First-principles data

With HSE06, we obtain for P on C's site next to P on Si's site in 4H-SiC (P63mc) (on the hexagonal site of C and the quasi-cubic site of Si, net spin 1 μB at charge +1 and 0 μB at charge 0) (remark: one charge is never the lowest (negative U)) a mass-weighted displacement ΔQ between the charge states (+1/0) of 1.65 amu^½ Å and a largest displacement of an atom between the charge states (+1/0) of 0.27 Å.
With PW6B95-D3(BJ)//ωB97X-D3(BJ), we obtain for Ni(C₂H₅)Cl + Zn(C₂H₅)₂ → Ni(C₂H₅)₂ + Zn(C₂H₅)Cl (gas-phase ligand exchange) (remark: not checked against measurements) a reaction enthalpy at 298 K of -39.2 kJ/mol.
Calculations on Y_Hf-Sn_Hf in monoclinic HfO₂ (No. 14) (charge 0, spin 1/2, about C1 symmetry, nucleus: O with 3 Hf at 2.04 to 2.13 Å, 2.77 Å from the atom with the most spin) with HSE06 yield a principal ¹⁷O hyperfine value (smallest in size) of 0.28 MHz, a principal ¹⁷O hyperfine value (middle in size) of 0.43 MHz, a principal ¹⁷O hyperfine value (largest in size) of -11.9 MHz and a core-polarization part of the isotropic ¹⁷O hyperfine coupling of 3.25 MHz.
Calculations on an O atom (in C5O5W; bonded to C; O-C 1.17 Å; one of 2 alike) of the adsorbed product of the step W(CO)6 → W(CO)5* + CO* on bare (111)-oriented iridium surface (areal coverage of 0.98 per square nanometer) with PBEsol ΔSCF on r2SCAN+rVV10 geometries (remark: its lab check passed, but had no case like this; the product may have lower forms) yield a core-level O 1s binding energy (from the Fermi level, calibrated to one measured line) of 530.92 eV.
With LDA, we obtain for polar orthorhombic Hf₀.₅Zr₀.₅O₂ (space group 29) with a cation-site Sn fraction of 6.25% (Hf₁₅Zr₁₅Sn₂O₆₄ SQS (one configuration), (001) film strained biaxially by 0%, collective polarization reversal, anions crossing the cation planes, Pbcm-mediated) (remark: the same calculation in r2SCAN+rVV10 missed its lab check; real films switch at far lower fields) an intrinsic coercive field from the path's steepest slope (forward) of 16.0 MV/cm and an intrinsic coercive field from the path's steepest slope (backward) of 16.0 MV/cm.
Calculations on an isolated [100] wire in vacuum, 0.98 nm in diameter, of PtSi (platinum silicide) (No. 62) (28-atom Pt₁₄Si₁₄ repeat unit, axial transport at 300 K) with PBEsol + non-self-consistent spin-orbit coupling on rescaled r2SCAN geometries (remark: not checked against measurements; partly reconstructed from the ideal cut) yield a ballistic conductance (Fermi level shifted by -0.2 eV) of 3.72 G₀, a ballistic conductance (Fermi level shifted by -0.1 eV) of 3.10 G₀, a ballistic conductance (Fermi level shifted by +0.1 eV) of 3.04 G₀ and a ballistic conductance (Fermi level shifted by +0.2 eV) of 3.39 G₀.
Calculations on the reaction CH3CCH2* → CH3C* + CH2* on Al/Cu-terminated θ-CuAl2(101) with rev-vdW-DF2 (remark: this method missed its lab check) yield an activation barrier from the adsorbed reactant of 1.54 eV.
Calculations on Cr on Hf's site in HfZrO4 (Pc) (polar orthorhombic phase, Hf and Zr in alternate (001) planes, charge +1, spin 1/2, about C1 symmetry, nucleus: Cr with 6 O at 1.61 to 2.13 Å, part of the defect and with the most spin) with DD-PBE0 on HSE06 geometries (remark: not checked against measurements; may be spin-contaminated) yield a quadrupole coupling eQVzz/h of ⁵³Cr of -18.0 MHz.
Calculations on the reaction As(CH3)3(g) → As(CH3)2* + CH3* (dissociative adsorption; As(CH3)2 goes to the P atom and CH3 to the In atom) at the two atoms of one dimer (bare In and bare P) on clean InP(001)-2×4 with mixed dimers (2.77 nm² cell) with RPBE//r2SCAN+rVV10 (remark: r2SCAN+rVV10 missed its lab check on barriers) yield an activation barrier (from the adsorbed state) of 2.14 eV, a transition-state energy (relative to the separated reactants) of 1.79 eV and a reverse barrier of 1.93 eV.
Calculations on Hg_Si in β-Si₃N₄ (charge -1, spin 1/2, about Cs symmetry, nucleus: N with 2 Si at 1.66 Å and 1 Hg at 2.07 Å, 3.19 Å from the atom with the most spin) with r2SCAN on HSE06 geometries yield a quadrupole coupling eQVzz/h of ¹⁴N of -2.16 MHz and a net spin on the atom (in its Voronoi cell) of 0.102 electrons.
Calculations on In_Zr in m-ZrO₂ (charge 0, spin 1/2, about C1 symmetry, nucleus: In with 6 O at 2.10 to 2.36 Å, part of the defect, 2.5 Å from the atom with the most spin) with PBEsol on HSE06 geometries (remark: a lower, rearranged state exists; the isotropic part lacks core polarization) yield an isotropic ¹¹⁵In hyperfine coupling a of -76.2 MHz and an axial ¹¹⁵In hyperfine coupling b (A∥ = a + 2b) of 2.34 MHz.
Calculations on an In atom (bonded to 6 O; 4.00 Å from the defect) at interstitial H (charge +1; as a hydroxyl; nearest metals In at 2.6 Å, In at 2.6 Å, In at 2.8 Å, Ga at 2.8 Å and Ga at 3.0 Å) in amorphous In-Ga oxide (In:Ga = 2:1) with r2SCAN (remark: such values missed their lab check, which had only other elements; a learned potential made the glass) yield a quadrupole coupling C_Q of ¹¹⁵In of 157 MHz and a field-gradient asymmetry η of 0.23.